Calculated properties

formula, symmetry, functional, result
Ag1 Hf1 In1 S4, No. 74, DFT-r2SCAN, distance between the nearest silver and sulfur atoms 2.51 Å; distance between the nearest hafnium and sulfur atoms 2.56 Å; distance between the nearest indium and sulfur atoms 2.60 Å
Nb4NiInC2, P-6m2, DFT-r2SCAN, distance between the nearest niobium and carbon atoms 2.19 Å; distance between the nearest niobium and nickel atoms 2.65 Å; distance between the nearest niobium and indium atoms 3.03 Å